{"formula": "Li6MnV3(PO4)6", "sg": "P1", "xc": "r2SCAN+U", "number of 2p electrons per oxygen atom in filled states": 5.1, "occupied O 2p band centre relative to the VBM [eV]": -4.48}